Computed values

According to r2SCAN, a neutral W vacancy in InWO4F (space group C2/m) (42-atom cell, from the pure elements) (remark: doubtful: this method may have relaxed the cell to another structure than the given one) has a defect formation enthalpy ΔH_f of 18.09 eV.
According to PET-OMat-S (machine-learned potential), a neutral Ca-on-Ti antisite (site 2 of 2) in CaPbTi2O6 (space group P4mm) (40-atom cell, from the pure elements) (remark: doubtful: it relaxed to a cell whose proportions differ from the given one's by over 8%) has a defect formation enthalpy ΔH_f of 5.40 eV.
At the SCAN+rVV10 level, a neutral missing copper atom (V_Cu) (site 2 of 2) in Au1 Cu6 In1 (space group P-6m2) (24-atom supercell, elemental reference states) (remark: doubtful: it includes the strain energy of another functional's geometry) shows a defect formation enthalpy ΔH_f of 0.84 eV.
According to PBEsol, neutral antisite copper on the silicon sublattice (Cu_Si) (4-fold site) in Ca2 Cu4 Si3 Zn1 (space group P-4m2) (30-atom supercell, elemental reference states) has a defect formation enthalpy ΔH_f of 1.07 eV.
According to SevenNet-l3i5 (machine-learned potential), neutral antisite yttrium on the indium sublattice (Y_In) (next to 6 Pd) in In1 Pd1 Pt1 Y1 (space group P-3m1) (32-atom supercell, elemental reference states) has a defect formation enthalpy ΔH_f of -0.16 eV.
At the HSE06 level, a neutral missing antimony atom (V_Sb) in Au1 N2 Sb1 Ti4 (space group P-6m2) (32-atom supercell, elemental reference states) (remark: doubtful: it includes the strain energy of another functional's geometry) shows a defect formation enthalpy ΔH_f of 0.50 eV.
At the PET-OMat-S (machine-learned potential) level, a neutral missing rhodium atom (V_Rh) (next to 2 Pt and 10 Rh) in Pt1 Rh5 (space group P-62m) (36-atom simulation cell, Rh-rich chemical potentials) shows a defect formation enthalpy ΔH_f of 1.31 eV.
At the SCAN+rVV10 level, a neutral missing aluminum atom (V_Al) (next to 3 Ni and 3 Pd) in Al2 Ni1 Pd3 Zr2 (space group P3m1) (32-atom supercell, elemental reference states) (remark: doubtful: it includes the strain energy of another functional's geometry) shows a defect formation enthalpy ΔH_f of 3.42 eV.
According to r2SCAN, a neutral missing phosphorus atom (V_P) (site 1 of 4) in Al3 As2 Ga3 P4 (space group P3m1) (48-atom supercell, elemental reference states) has a defect formation enthalpy ΔH_f of 3.61 eV.
According to r2SCAN, neutral antisite silver on the gold sublattice (Ag_Au) (site 1 of 2) in Ag1 Au5 Ba8 (space group I-4) (28-atom supercell, elemental reference states) has a defect formation enthalpy ΔH_f of 1.19 eV.
At the r2SCAN level, neutral antisite titanium on the germanium sublattice (Ti_Ge) in Ge1 Hf1 Ti1 (space group P4/nmm) (24-atom supercell, elemental reference states) shows a defect formation enthalpy ΔH_f of 3.63 eV.
At the r2SCAN level, a neutral Se-on-Pb antisite (site 3 of 4) in Pb7Se6Te (space group R-3m) (42-atom cell, from the pure elements) shows a defect formation enthalpy ΔH_f of 2.77 eV.
According to BLYP, a neutral H interstitial in ZrTa2Ir9 (space group P4/mmm) (24-atom cell, from the pure elements) (remark: doubtful: it includes the strain energy of another functional's geometry) has a defect formation enthalpy ΔH_f of 0.77 eV.
At the AM05 level, a neutral copper interstitial defect (Cu_i) in Ge5 Si1 (space group C2) (48-atom simulation cell, Si-rich chemical potentials) (remark: doubtful: it includes the strain energy of another functional's geometry) shows a defect formation enthalpy ΔH_f of 0.89 eV.
At the r2SCAN level, a neutral missing selenium atom (V_Se) (site 5 of 7) in Pt3 S1 Se7 Sn1 (space group P3m1) (48-atom supercell, elemental reference states) (remark: doubtful: it includes the strain energy of another functional's geometry) shows a defect formation enthalpy ΔH_f of 2.06 eV.
According to r2SCAN+rVV10, a neutral missing indium atom (V_In) (site 3 of 3) in Al1 In6 P7 (space group Cm) (28-atom supercell, elemental reference states) (remark: doubtful: it includes the strain energy of another functional's geometry) has a defect formation enthalpy ΔH_f of 4.89 eV.
At the r2SCAN-L level, a neutral Y vacancy (site 1 of 3) in Y5PdAl4 (space group P4/mmm) (40-atom cell, from the pure elements) (remark: doubtful: it includes the strain energy of another functional's geometry) shows a defect formation enthalpy ΔH_f of 1.57 eV.
At the r2SCAN+D4 level, a neutral As-on-Ga antisite (site 2 of 3) in In4Ga3PAs6 (space group P1) (28-atom cell, from the pure elements) (remark: doubtful: it includes the strain energy of another functional's geometry) shows a defect formation enthalpy ΔH_f of 2.27 eV.
At the PET-OMAD-S (machine-learned potential) level, neutral antisite aluminum on the silicon sublattice (Al_Si) in Al3 Au1 La3 Si2 (space group P31m) (27-atom supercell, elemental reference states) shows a defect formation enthalpy ΔH_f of 0.64 eV.
At the SG4 level, a neutral missing nitrogen atom (V_N) (site 3 of 3) in C1 Hf3 N2 (space group P4/mmm) (48-atom supercell, elemental reference states) (remark: doubtful: it includes the strain energy of another functional's geometry) shows a defect formation enthalpy ΔH_f of 3.69 eV.
At the r2SCAN level, neutral antisite ruthenium on the tin sublattice (Ru_Sn) in ordered RuGe0.5Sn0.5 (space group P4/mmm) (32-atom supercell, elemental reference states) shows a defect formation enthalpy ΔH_f of 1.22 eV.
At the PBEsol level, a neutral missing tantalum atom (V_Ta) in B4 Co2 Ta1 (space group Immm) (35-atom supercell, elemental reference states) shows a defect formation enthalpy ΔH_f of 3.79 eV.
At the PET-MAD-S 1.6 (machine-learned potential) level, neutral antisite copper on the platinum sublattice (Cu_Pt) (site 1 of 4) in Cu1 Pt8 Y3 (space group Cm) (36-atom supercell, elemental reference states) shows a defect formation enthalpy ΔH_f of 0.69 eV.
According to r2SCAN, a neutral O interstitial in KMnF4 (space group P21/c) (24-atom cell, from the pure elements) has a defect formation enthalpy ΔH_f of 2.59 eV.
According to N12, a neutral missing copper atom (V_Cu) in Cu2 Ge1 Mg1 Se4 (space group I-42m) (32-atom supercell, elemental reference states) has a defect formation enthalpy ΔH_f of 0.53 eV.
At the PBEsol level, a neutral missing nitrogen atom (V_N) (site 1 of 2) in In6 N2 P3 Sb1 (space group Pm) (24-atom supercell, elemental reference states) shows a defect formation enthalpy ΔH_f of -0.04 eV.
At the r2SCAN+rVV10 level, a neutral Ni vacancy (6-fold site) in AgNi5Te8 (space group I-4m2) (28-atom cell, from the pure elements) (remark: doubtful: it includes the strain energy of another functional's geometry) shows a defect formation enthalpy ΔH_f of 1.42 eV.
According to HSE06, a neutral missing germanium atom (V_Ge) in Li2ZnGeO4 (lithium zinc germanate) (space group Pmn2_1) (32-atom supercell, elemental reference states) (remark: doubtful: it includes the strain energy of another functional's geometry) has a defect formation enthalpy ΔH_f of 11.40 eV.
According to MACE-MPA-0 (machine-learned potential), a neutral missing tin atom (V_Sn) in Ba1 Cs2 Sn2 Te4 (space group C2/m) (27-atom supercell, elemental reference states) has a defect formation enthalpy ΔH_f of 1.11 eV.
At the r2SCAN level, a neutral missing arsenic atom (V_As) (site 3 of 3) in Al1 As6 In5 (space group P31m) (36-atom supercell, elemental reference states) (remark: doubtful) shows a defect formation enthalpy ΔH_f of 2.77 eV.
According to PET-MAD-S 1.6 (machine-learned potential), a neutral missing barium atom (V_Ba) in Ba1 In1 Zn1 (space group C2/m) (24-atom supercell, elemental reference states) has a defect formation enthalpy ΔH_f of 2.15 eV.
At the vdW-DF-C09 level, a neutral Ge interstitial in Zr5TaGe4 (space group P4/m) (30-atom cell, from the pure elements) (remark: doubtful: it includes the strain energy of another functional's geometry) shows a defect formation enthalpy ΔH_f of -0.11 eV.